Compound	Space group	System	Theory	DOS near EF (about ±0.2 eV) [states/eV per atom]	Electron spin polarization in an energy window around EF [%]	Largest on-site spin moment [μ_B]
hexagonal BaErPI₂	P6̄m2	at 6 GPa	rVV10	1.047	-84.78	2.594